Calculated properties

We ran DFT (r2SCAN) on In2Ga6As3PSb4 [Fmm2] and found that its InGa3P2Sb2–InGa3As2Sb2 mixing energy (P-4m2 endmembers as reference) is 0.327 meV per atom.